Simulation summary

A neutral Sb-on-As antisite in Ga4AsSb3 (P-4m2) (32-atom cell, from the pure elements) was studied in DFT (LDA) (remark: doubtful: it includes the strain energy of another functional's geometry), where its formation energy equals 0.11 eV.
A neutral Nb interstitial in HfNbInC (P-3m1, trigonal) (32-atom cell, from the pure elements) was studied in BEEF-vdW (remark: doubtful: it includes the strain energy of another functional's geometry), where its formation energy equals 5.92 eV.
Neutral vanadium on the Mn site in TaVMn2Ir2Al2 (P-4m2, tetragonal) (32-atom cell, from the pure elements) was studied in DFT-PBEsol, where its formation energy equals 0.73 eV.
The neutral Ag vacancy in Y3Ag2Si4 (C2/m, monoclinic) (27-atom cell, from the pure elements) was studied in hybrid DFT (HSE06) (remark: doubtful: it includes the strain energy of another functional's geometry), where its formation energy equals 0.82 eV.
The neutral Ge vacancy (site 2 of 3) in ZrFe6Ge6 (P6/mmm, hexagonal) (39-atom cell, from the pure elements) was studied in optPBE-vdW (remark: not the ground state; doubtful: it includes the strain energy of another functional's geometry), where its formation energy equals 1.13 eV.
The neutral O vacancy (site 1 of 2) in PtNi2Ag3O6 (C2/m, monoclinic) (36-atom cell, from the pure elements) was studied in DFT-PBEsol, where its formation energy equals 2.20 eV.
A neutral O interstitial defect in Ru5CuAl6 (Immm, orthorhombic) (24-atom cell, from the pure elements) was studied in MACE-MPA-0 (machine-learned potential), where its formation energy equals -0.58 eV.
The neutral Sn vacancy (site 2 of 3) in La2Pd3InSn4 (P-4m2, tetragonal) (30-atom cell, from the pure elements) was studied in DFT-PBEsol, where its formation energy equals 2.11 eV.
Within DFT-PBEsol, neutral Si on the W site in NbWSiC3 (P3m1, trigonal) (24-atom cell, from the pure elements) is found to have a formation energy of -0.75 eV.
A neutral Sn vacancy in Sr3PtIn3Sn2 (P31m) (27-atom cell, from the pure elements) was studied in DFT-PBEsol (remark: doubtful), where its formation energy equals 1.13 eV.
Within MACE-MPA-0 (machine-learned potential), neutral Hf on the Ti site in HfTiMnRh (P4mm, tetragonal) (32-atom cell, from the pure elements) is found to have a formation energy of 0.09 eV.
Within DFT (r2SCAN), neutral In on the Ag site (6-fold site) in Sr3Ag8In3 (C2/m, monoclinic) (28-atom cell, from the pure elements) is found to have a formation energy of -0.38 eV.
Within PET-OMat-S (machine-learned potential), the neutral Y vacancy in La3Y3ScSe8 (R-3m, rhombohedral) (30-atom cell, from the pure elements) is found to have a formation energy of 1.83 eV.
Within DFT (r2SCAN), a neutral Au vacancy (site 4 of 4) in Au9AgIn2 (P4/mmm) (24-atom cell, from the pure elements) is found to have a formation energy of 0.37 eV.
Within DFT (LDA), the neutral Mg vacancy in Mg2ZrO4 (Fd-3m, cubic) (28-atom cell, from the pure elements) (remark: doubtful: it includes the strain energy of another functional's geometry) is found to have a formation energy of 9.88 eV.
Within hybrid DFT (HSE06), the neutral C vacancy (site 2 of 2) in Ti6TaAlC4 (P-6m2, hexagonal) (48-atom cell, from the pure elements) (remark: doubtful: it includes the strain energy of another functional's geometry) is found to have a formation energy of 2.25 eV.